Within r2SCAN + SOC, holes in SrYCuSe3 (Cmcm) is found to have a thermopower at 300 K for a doping level of 1e+18 cm⁻³ of 477 μV K⁻¹, a thermopower at 300 K for a doping level of 1e+19 cm⁻³ of 286 μV K⁻¹, a thermopower at 300 K for a doping level of 1e+20 cm⁻³ of 139 μV K⁻¹ and a thermopower at 300 K for a doping level of 1e+21 cm⁻³ of 49 μV K⁻¹.